Relaxed structures from a DFT study of these cases, among others:
- initially bare cubic TaN(100), after replacing 1.3 N per nm² by 3 Cl each
- the reaction N(surface) + 3 HCl(g) → 3 Cl(surface) + NH3(g) on initially bare cubic TaN(100), after replacing 2.6 N per nm² by 3 Cl each
- the reaction N(surface) + 3/2 Cl2(g) → 3 Cl(surface) + 1/2 N2(g) on initially bare cubic TaN(100), after replacing 2.6 N per nm² by 3 Cl each
- the removal of one surface atom as TaCl(g) on initially bare cubic TaN(100), after replacing 2.6 N per nm² by 3 Cl each
- the removal of one surface atom as TaCl5(g) on initially bare cubic TaN(100), after replacing 2.6 N per nm² by 3 Cl each
- the removal of one surface atom as Ta(g) on bare cubic TaN(100)
- the reaction N(surface) + 3 HCl(g) → 3 Cl(surface) + NH3(g) on initially bare cubic TaN(100), after replacing 5.2 N per nm² by 3 Cl each
- the reaction N(surface) + 3/2 Cl2(g) → 3 Cl(surface) + 1/2 N2(g) on initially bare cubic TaN(100), after replacing 5.2 N per nm² by 3 Cl each

They can include metastable forms and reference structures, such as a clean host or a free molecule. Learned potentials proposed many of the starting structures, and made any amorphous part.

The surface at one coverage (Cl3N31Ta32, net moment 0.6 μB), relaxed in r2SCAN+rVV10 with the first 32 atoms held:
66
Lattice="8.7743 0 0 0 8.7743 0 0 0 26" pbc="T T F"
N 0 0 2
Ta 2.194 0 2
N 4.387 0 2
Ta 6.581 0 2
Ta 0 2.194 2
N 2.194 2.194 2
Ta 4.387 2.194 2
N 6.581 2.194 2
N 0 4.387 2
Ta 2.194 4.387 2
N 4.387 4.387 2
Ta 6.581 4.387 2
Ta 0 6.581 2
N 2.194 6.581 2
Ta 4.387 6.581 2
N 6.581 6.581 2
Ta 0 0 4.194
N 2.194 0 4.194
Ta 4.387 0 4.194
N 6.581 0 4.194
N 0 2.194 4.194
Ta 2.194 2.194 4.194
N 4.387 2.194 4.194
Ta 6.581 2.194 4.194
Ta 0 4.387 4.194
N 2.194 4.387 4.194
Ta 4.387 4.387 4.194
N 6.581 4.387 4.194
N 0 6.581 4.194
Ta 2.194 6.581 4.194
N 4.387 6.581 4.194
Ta 6.581 6.581 4.194
N 0.191 8.652 6.329
Ta 6.754 0.095 6.409
Ta 4.279 2.011 6.405
N 2.112 2.304 6.434
N 6.47 2.251 6.414
N 4.509 4.198 6.391
N 0.131 4.256 6.414
Ta 2.312 4.489 6.389
N 6.543 6.641 6.359
N 2.159 6.696 6.396
N 4.578 8.597 6.389
Ta 2.362 0.094 6.497
Ta 8.698 2.074 6.497
Ta 6.71 4.404 6.52
Ta 4.342 6.433 6.487
Ta 8.754 6.476 6.52
Ta 8.735 0.061 8.378
Ta 4.437 4.46 8.449
Ta 6.477 6.564 8.402
Ta 4.325 8.771 8.447
N 4.402 2.19 8.529
N 2.289 4.311 8.513
Ta 8.763 4.464 8.519
Ta 2.213 6.606 8.482
N 6.549 0.002 8.609
Ta 6.668 2.249 8.643
Ta 2.143 2.07 8.659
N 0.04 2.293 8.737
N 6.579 4.427 8.802
N 2.128 8.708 8.778
N 4.349 6.599 8.876
Cl 0.734 5.913 10.48
Cl 6.514 2.094 11.005
Cl 2.334 2.234 11.008

The surface at one coverage (Cl6N30Ta32, net moment 2.1 μB), relaxed in r2SCAN+rVV10 with the first 32 atoms held:
68
Lattice="8.7743 0 0 0 8.7743 0 0 0 26" pbc="T T F"
N 0 0 2
Ta 2.194 0 2
N 4.387 0 2
Ta 6.581 0 2
Ta 0 2.194 2
N 2.194 2.194 2
Ta 4.387 2.194 2
N 6.581 2.194 2
N 0 4.387 2
Ta 2.194 4.387 2
N 4.387 4.387 2
Ta 6.581 4.387 2
Ta 0 6.581 2
N 2.194 6.581 2
Ta 4.387 6.581 2
N 6.581 6.581 2
Ta 0 0 4.194
N 2.194 0 4.194
Ta 4.387 0 4.194
N 6.581 0 4.194
N 0 2.194 4.194
Ta 2.194 2.194 4.194
N 4.387 2.194 4.194
Ta 6.581 2.194 4.194
Ta 0 4.387 4.194
N 2.194 4.387 4.194
Ta 4.387 4.387 4.194
N 6.581 4.387 4.194
N 0 6.581 4.194
Ta 2.194 6.581 4.194
N 4.387 6.581 4.194
Ta 6.581 6.581 4.194
Ta 6.445 0.147 6.368
Ta 0.158 2.087 6.374
Ta 4.517 2.096 6.407
N 2.338 2.304 6.423
N 6.741 2.284 6.424
N 4.344 4.304 6.405
N 8.72 4.315 6.395
Ta 2.112 4.487 6.378
N 2.214 6.691 6.399
N 6.6 6.655 6.421
N 4.251 8.662 6.376
N 8.641 8.697 6.379
Ta 2.088 0.096 6.537
Ta 6.548 4.427 6.606
Ta 4.393 6.517 6.616
Ta 0.039 6.538 6.664
N 6.66 0.138 8.416
N 2.12 4.244 8.424
Ta 4.41 0.07 8.477
N 0.005 2.208 8.529
Ta 4.402 4.319 8.521
Ta 2.273 6.519 8.517
Ta 6.528 6.629 8.537
Ta 0.088 0.024 8.551
N 4.385 2.205 8.612
Ta 8.707 4.382 8.608
Ta 2.207 2.024 8.673
Ta 6.575 2.361 8.684
N 2.277 8.609 8.789
N 6.524 4.547 8.882
Cl 3.511 5.399 10.536
Cl 5.274 7.757 10.523
Cl 0.168 4.934 10.841
Cl 8.63 8.123 10.767
Cl 2.246 2.119 10.993
Cl 6.576 2.209 11

The surface at one coverage (Cl6N30Ta32, net moment 2.2 μB), relaxed in r2SCAN+rVV10 with the first 32 atoms held:
68
Lattice="8.7743 0 0 0 8.7743 0 0 0 26" pbc="T T F"
N 0 0 2
Ta 2.194 0 2
N 4.387 0 2
Ta 6.581 0 2
Ta 0 2.194 2
N 2.194 2.194 2
Ta 4.387 2.194 2
N 6.581 2.194 2
N 0 4.387 2
Ta 2.194 4.387 2
N 4.387 4.387 2
Ta 6.581 4.387 2
Ta 0 6.581 2
N 2.194 6.581 2
Ta 4.387 6.581 2
N 6.581 6.581 2
Ta 0 0 4.194
N 2.194 0 4.194
Ta 4.387 0 4.194
N 6.581 0 4.194
N 0 2.194 4.194
Ta 2.194 2.194 4.194
N 4.387 2.194 4.194
Ta 6.581 2.194 4.194
Ta 0 4.387 4.194
N 2.194 4.387 4.194
Ta 4.387 4.387 4.194
N 6.581 4.387 4.194
N 0 6.581 4.194
Ta 2.194 6.581 4.194
N 4.387 6.581 4.194
Ta 6.581 6.581 4.194
N 8.693 0.012 6.449
N 4.285 0.156 6.428
N 2.263 2.144 6.4
N 6.655 2.067 6.386
Ta 4.48 2.349 6.366
Ta 2.092 4.314 6.382
N 8.657 4.404 6.392
N 4.271 4.53 6.417
N 2.272 6.547 6.403
N 6.688 6.451 6.375
Ta 4.479 6.71 6.401
Ta 6.424 8.635 6.359
Ta 6.477 4.288 6.543
Ta 0.06 6.58 6.624
Ta 2.143 8.745 6.628
Ta 0.054 2.231 6.654
N 6.432 0.051 8.404
N 2.343 4.327 8.426
N 4.386 2.201 8.527
Ta 6.565 2.271 8.51
Ta 0.074 4.466 8.51
Ta 2.253 6.611 8.53
Ta 6.518 6.577 8.489
Ta 8.699 0.003 8.57
Ta 2.222 2.136 8.626
N 4.378 6.581 8.599
Ta 4.567 4.402 8.672
Ta 4.212 8.77 8.687
N 6.763 4.439 8.8
N 2.017 8.737 8.907
Cl 1.202 5.727 10.548
Cl 7.616 1.772 10.579
Cl 7.494 7.321 10.563
Cl 1.886 2.403 10.895
Cl 4.413 0.025 10.999
Cl 4.539 4.465 10.999

The surface at one coverage (Cl12N28Ta32, net moment 1.4 μB), relaxed in r2SCAN+rVV10 with the first 32 atoms held:
72
Lattice="8.7743 0 0 0 8.7743 0 0 0 26" pbc="T T F"
N 0 0 2
Ta 2.194 0 2
N 4.387 0 2
Ta 6.581 0 2
Ta 0 2.194 2
N 2.194 2.194 2
Ta 4.387 2.194 2
N 6.581 2.194 2
N 0 4.387 2
Ta 2.194 4.387 2
N 4.387 4.387 2
Ta 6.581 4.387 2
Ta 0 6.581 2
N 2.194 6.581 2
Ta 4.387 6.581 2
N 6.581 6.581 2
Ta 0 0 4.194
N 2.194 0 4.194
Ta 4.387 0 4.194
N 6.581 0 4.194
N 0 2.194 4.194
Ta 2.194 2.194 4.194
N 4.387 2.194 4.194
Ta 6.581 2.194 4.194
Ta 0 4.387 4.194
N 2.194 4.387 4.194
Ta 4.387 4.387 4.194
N 6.581 4.387 4.194
N 0 6.581 4.194
Ta 2.194 6.581 4.194
N 4.387 6.581 4.194
Ta 6.581 6.581 4.194
Cl 0.006 0 6.634
Cl 4.384 0 6.633
Cl 2.193 2.192 6.64
Cl 6.582 2.194 6.627
Cl 4.39 4.388 6.633
Cl 8.771 4.385 6.635
Cl 2.193 6.582 6.627
Cl 6.58 6.58 6.64
N 6.588 0.001 9.031
N 4.392 2.201 9.049
N 2.185 4.388 9.03
N 4.382 6.588 9.05
Ta 6.577 2.155 9.111
N 8.767 2.182 9.056
N 6.57 4.378 9.072
Ta 2.195 6.541 9.112
N 0.007 6.569 9.055
N 2.203 8.765 9.072
Ta 4.384 0.001 9.188
Ta 2.194 2.223 9.155
Ta 4.388 4.389 9.188
Ta 8.766 4.382 9.191
Ta 6.581 6.609 9.155
Ta 0.006 8.77 9.191
Ta 2.262 0.028 11.132
Ta 0.032 2.119 11.133
Ta 4.348 2.26 11.128
Ta 2.122 4.346 11.128
Ta 6.509 4.415 11.133
Ta 8.739 6.506 11.133
Ta 4.424 6.648 11.128
Ta 6.65 8.732 11.128
N 6.574 2.192 11.266
N 2.197 6.581 11.267
N 2.187 2.184 11.449
N 6.583 6.571 11.449
Cl 8.341 0.414 13.056
Cl 4.789 3.966 13.054
Cl 0.432 4.803 13.056
Cl 3.985 8.357 13.054
